Calculated properties

W₂TeO₉ in #65, strained +3% in shear between [100] and [001] by PBE => strain energy per atom 2.574 meV atom⁻¹, σ_shear 1.808 GPa
ScInO₃ in #155, +0.5% uniaxial strain parallel to [11̄00] by PBEsol => strain energy per atom 0.194 meV atom⁻¹, σ (uniaxial, tension positive) 0.964 GPa
CdZn5S5Se in P3m1, +0.8% biaxial strain in the (10-10) plane by PET-OMat-S (machine-learned potential) => strain energy per atom 0.984 meV atom⁻¹, mean in-plane stress (negative in compression) 0.909 GPa
InGa2N3 in P63mc, +3% uniaxial strain along [11-20], other dimensions held by PET-OMat-S (machine-learned potential) => strain energy per atom 9.271 meV atom⁻¹, σ (uniaxial, tension positive) 7.251 GPa
Pd2GeSi in P21, +3% biaxial strain in the (100) plane, other dimensions held by PBEsol (remark: doubtful) => strain energy per atom 21.64 meV atom⁻¹
WSSe in P-3m1, +1.5% biaxial strain in the (0001) plane by PET-OMat-S+D3(BJ) (machine-learned potential) => strain energy per atom 6.472 meV atom⁻¹, mean in-plane stress (negative in compression) 3.602 GPa
GeSiO₄ in #4, +1.5% uniaxial strain parallel to [100] by PBEsol => strain energy per atom 0.273 meV atom⁻¹, σ (uniaxial, tension positive) 0.718 GPa
Cd₂Zn₂S₃Se in #156, (0001) biaxial strain, ε = +1.5% by PET-OMAD-S (machine-learned potential) => strain energy per atom 3.469 meV atom⁻¹, mean in-plane stress (negative in compression) 1.605 GPa
α-quartz silica, (0001) biaxial strain, ε = -1.5% by Tersoff (force field) => strain energy per atom 2.056 meV atom⁻¹, mean in-plane stress (negative in compression) -1.618 GPa
HfTi₆C₂N₅ in #160, (0001) biaxial strain, ε = -3.6% by MACE-MPA-0 (machine-learned potential) => strain energy per atom 43.68 meV atom⁻¹, mean in-plane stress (negative in compression) -20.08 GPa
ScInB₂O₆ in #148, -1.2% uniaxial strain parallel to [11̄00] by PBEsol => strain energy per atom 1.171 meV atom⁻¹, σ (uniaxial, tension positive) -2.791 GPa
In₄TeSe₂S in #42, (001) biaxial strain, ε = -1% by PBE => strain energy per atom 0.982 meV atom⁻¹, mean in-plane stress (negative in compression) -0.532 GPa
alpha-germanium telluride in #160, (0001) biaxial strain, ε = -1.6% by PBEsol => strain energy per atom 4.504 meV atom⁻¹, mean in-plane stress (negative in compression) -1.701 GPa
Al₂WMo in #12, (001) biaxial strain, ε = +2% by PET-MAD-S 1.6 (machine-learned potential) => strain energy per atom 14.65 meV atom⁻¹, mean in-plane stress (negative in compression) 7.465 GPa
IrPd₂Au₃ in #12, (100) biaxial strain, ε = -0.8% by PET-OMAD-S (machine-learned potential) => strain energy per atom 1.561 meV atom⁻¹, mean in-plane stress (negative in compression) -1.997 GPa
rock salt cadmium telluride, (001) biaxial strain, ε = -1.5% by MACE-MPA-0 (machine-learned potential) => strain energy per atom 3.533 meV atom⁻¹, mean in-plane stress (negative in compression) -1.355 GPa
ZrFe₆Ge₆ in #191, strained +4.5% in shear between [11̄00] and [112̄0] by SevenNet-0 (machine-learned potential) => strain energy per atom 2.992 meV atom⁻¹, σ_shear 1.605 GPa
HfZrNbN3 in I4mm, -1% biaxial strain in the (110) plane by MACE-MPA-0 (machine-learned potential) => strain energy per atom 4.304 meV atom⁻¹, mean in-plane stress (negative in compression) -6.005 GPa
TlSe-type InGaSe2 in I4/mcm, +1.5% biaxial strain in the (110) plane, other dimensions held by PET-OMat-S (machine-learned potential) => strain energy per atom 2.482 meV atom⁻¹, mean in-plane stress (negative in compression) 0.953 GPa
LiNa2CuSe2 in P-6m2, +0.5% biaxial strain in the (0001) plane by PW91 => strain energy per atom 0.347 meV atom⁻¹, mean in-plane stress (negative in compression) 0.528 GPa
CuAl₇ in #12, (001) biaxial strain, ε = -2.4% by PET-OMat-S (machine-learned potential) => strain energy per atom 6.750 meV atom⁻¹, mean in-plane stress (negative in compression) -3.152 GPa
LiAg₃O₂ in #72, (001) biaxial strain, ε = -1% by SevenNet-l3i5+D3(BJ) (machine-learned potential) => strain energy per atom 1.126 meV atom⁻¹, mean in-plane stress (negative in compression) -1.313 GPa
Ge₇Si in #25, (100) biaxial strain, ε = -1.5% by LDA => strain energy per atom 5.571 meV atom⁻¹, mean in-plane stress (negative in compression) -2.817 GPa
PtNiSi₂ in #26, +2% (010) biaxial strain, out-of-plane dimension fixed by PET-OMat-S (machine-learned potential) => strain energy per atom 12.50 meV atom⁻¹, mean in-plane stress (negative in compression) 6.904 GPa